First-principles data

Crystal & Symmetry & Theory & Remark & Result \\
\hline
Ta$_{6}$Pt$_{7}$ & #166 & LDA & doubtful: it includes the strain energy of another functional's geometry & E$_{form}$ -0.44 eV/atom \\
NbTaAl & #194 & r2SCAN & - & atomic volume 17.1 Å3/atom \\